Task: estimate the ωB97M-V//r²SCAN+rVV10 result for an inhibitor layer of butanal (bound by butanal + H* → C4H9O*) on β-Si3N4(0001) with 6.0 OH/nm² and 6.0 NH/nm² (1.50 nm² periodic slab model) (remark: r2SCAN+rVV10 missed its lab check on layers' densities and losses; the slab has a lower form; this layer may not form).
Answer: saturation coverage (until sites run out or further molecules gain over 0.5 eV less than the first) 6.0 molecules per nm²

Q: What does r²SCAN give for Al_Li–V_Li defect complex in LiAl (lithium aluminide) (Fd-3m) (remark: this method missed its lab check on diffusion in compounds)?
A: The migration barrier is 0.17 eV.

Task: estimate the r²SCAN result for a Zn atom (bonded to 4 O; to 5 O without the defect; 2.42 Å from the defect) at an O vacancy (charge +2; the missing O was bonded to 1 In, 1 Ga and 2 Zn; nearest metals Zn at 2.4 Å, In at 2.5 Å, Zn at 2.7 Å, Zn at 2.9 Å and Ga at 3.0 Å) in amorphous In-Ga-Zn-O (In:Ga:Zn = 1:1:2) (remark: such values missed their lab check; a learned potential made the glass; includes a lasting rearrangement of the glass).
Answer: quadrupole coupling C_Q of ⁶⁷Zn 20.6 MHz and field-gradient asymmetry η 0.83

Q: What does HSE06//r²SCAN+rVV10 give for HCl-covered MgO(100) (5.7 HCl/nm², initially bare) (in-plane supercell area: 1.41 nm2) (remark: a rebuilt layer, which a real surface needn't reach)?
A: The shift of the vacuum level from the unmodified surface (against the potential deep in the slab) is 2.68 eV.

Task: estimate the PBE0-D3(BJ)/SMD//B3LYP-D4 result for the aqueous reaction Ti(OH)3-OSi(OH)3 + F⁻ (Ti–O cleavage, Ti silicate cluster model) (extra explicit waters: 3, etchant: 1 M, path: new group binds to the metal first) (remark: this method missed its lab check; includes the metal's uptake of water; the metal may hold too few waters; forms with a further bridge, which can be much lower, were left out).
Answer: Gibbs energy of the product complex relative to the separated reactants (25 °C) -6.9 kJ/mol

Q: What does r²SCAN give for B on Ge's site next to interstitial H in zinc-blende SiGe (F-43m) (an ordered alloy, in its lowest form at each charge) (remark: the pair may not be bound; not checked against measurements)?
A: The transition level above valence band (0/-2) is 0.75 eV, the pressure coefficient of the transition level's height above the valence band (0/-2) is -30 meV/GPa and the pressure coefficient of the transition level's depth below the conduction band (0/-2) is 12 meV/GPa.

Task: estimate the HSE06 result for a substitutional nitrogen impurity at the oxygen site in zincite (zinc(II) oxide) (remark: the host's gap may be too narrow; not checked against measurements).
Answer: transition level above valence band (+1/0) 0.39 eV, transition level below conduction band (+1/0) 2.16 eV, transition level above valence band (0/-1) 1.37 eV and transition level below conduction band (0/-1) 1.18 eV
Measurements on ZnO (P63mc) find a defect level above the valence band of 180 meV, or 0.18 eV (for N, acceptor, photoluminescence).

Task: estimate the r²SCAN+rVV10 result for the reaction aniline → NHPh* + H* (by N-H scission) on clean Ru(0001) (1.01 nm² periodic slab model).
Answer: Bader charge of the reacting N atom at the transition state -1.12 e and Bader charge of the reacting H atom at the transition state 0.10 e